Calculated properties

Compound & Case & Functional & Remark & Conduction band minimum below the vacuum level [eV] \\
\hline
Sc$_2$Se$_2$Te & 2D form & rSCAN & - & 4.7 \\
magnesium oxide (MgO) & 2D form & GGA-PBE & - & 2.0 \\
molybdenum disulphide (MoS$_2$) & 2D form & GGA-PBE & - & 4.2 \\
CaH$_2$O$_2$ & 2D form, isotropic in-plane strain of +3% & DFT-LDA & - & 0.9 \\
Zr2S3Se & sheet, +0.8% biaxial strain in its plane & r²SCAN & - & 5.7 \\
AuAlSe$_2$ & 2D form, isotropic in-plane strain of +3% & DFT-LDA & doubtful & 4.6 \\
GeSe & sheet, +1.6% biaxial strain in its plane & GGA-PBE & - & 3.7 \\
LiO$_4$I & 2D form & PBE0@PBE & - & 4.7 \\
SnGeBi4Te8 & sheet, +1.2% biaxial strain in its plane & GGA-PBE & - & 4.5 \\
ordered Cd$_{0.5}$Mg$_{0.5}$Cl$_2$ & 2D form & DFT-LDA & - & 4.2 \\
ordered Sn$_{0.5}$Ge$_{0.5}$Se$_{0.5}$Te$_{0.5}$ & 2D form & HSE06@PBE & doubtful & 3.2 \\
InCr$_3$O$_4$Cl$_4$ & 2D form & GGA-PBE & doubtful & 4.5 \\
ScTeCl & 2D form, +2% uniaxial strain along the shortest lattice vector, other dimensions fixed & r²SCAN & - & 4.9 \\
WSeTe & sheet, +1.6% biaxial strain in its plane & GGA-PBE & doubtful & 4.2 \\
GeSb$_2$SeTe$_3$ & 2D form, +2% uniaxial strain along the shortest lattice vector, other dimensions fixed & PBE0@PBE & doubtful & 4.9 \\
Ge3SnO4 & sheet & HSE & doubtful & 2.3 \\
W2MoS3Se3 & sheet & GGA-PBE & doubtful & 3.7 \\
SnSSe & 2D form, isotropic in-plane strain of +1% & SCAN & doubtful & 5.5 \\
boron arsenide (BAs) & 2D form & DFT-LDA & - & 4.4 \\
GeSb$_2$S$_4$ & 2D form & rev-vdW-DF2 & doubtful & 6.1 \\
GST124 (GeSb$_2$Te$_4$) & 2D form & GGA-PBEsol & - & 4.2 \\
ZrSnS$_4$ & 2D form & DFT-LDA & - & 6.5 \\
MoSSe & 2D form & PW91 & doubtful & 3.8 \\
MnBi2S4 & sheet, +0.5% biaxial strain in its plane & GGA-PBEsol & - & 4.7 \\
germanium telluride (GeTe) & 2D form & GGA-PBEsol & - & 3.5 \\
YLuCl$_6$ & 2D form & HSE06@PBE & - & 2.5 \\
molybdenum(VI) oxide (MoO$_3$) & 2D form, isotropic in-plane strain of +1.5% & GGA-PBEsol & - & 6.7 \\
vanadium diselenide (VSe$_2$) & 2D form & rSCAN & - & 5.3 \\
WMoS4 & sheet, -1.5% uniaxial strain along a shortest lattice vector & GGA-PBE & - & 4.0 \\
WMoS2Te2 & sheet, +1% biaxial strain in its plane & GGA-PBEsol & - & 3.9 \\
ordered GeS$_{0.5}$Se$_{0.5}$ & 2D form, isotropic in-plane strain of +1% & DFT-LDA & - & 3.6 \\
AlBP$_2$ & 2D form & HSE06@PBE & - & 3.3 \\